Calculated properties

Co$_{2}$AlSi$_{2}$ [P$\bar{3}$m1] / the RPA on formation and cohesion (on PBEsol's orbitals) (remark: from ferromagnetic hcp Co) / formation energy from exact exchange plus RPA correlation (EXX+RPA) -0.42 eV per atom